Computed values

At the DSH level, C4Br4S3 (P-1) (-1.5% biaxial strain in the (010) plane) shows a calculated lowest direct band-gap energy E<sub>dir</sub> of 3.960 eV.
According to HSE06, TiMnIrGe (F-43m) has a calculated lowest direct band-gap energy E<sub>dir</sub> of 2.014 eV, a shear modulus (VRH average) of 137.9 GPa, a Young's modulus (Voigt–Reuss–Hill average) of 348.0 GPa, an elastic stiffness c11 of 413.4 GPa, an elastic stiffness c12 of 158.9 GPa and an elastic stiffness c44 of 145.5 GPa.
At the HSE06 level, half-Heusler ScAuSn (F-43m) shows a calculated lowest direct band-gap energy E<sub>dir</sub> of 1.722 eV.
According to r2SCAN, LiLuNiPb (F-43m) (+0.5% biaxial strain in the (001) plane) (remark: doubtful: the k-points may have missed a band edge, or a crossing of bands) has a calculated lowest direct band-gap energy E<sub>dir</sub> of 0.960 eV.